First-principles data

Au2(O2)F6 (P21) was studied in r2SCAN+rVV10, where its E_f equals -0.92 eV atom⁻¹.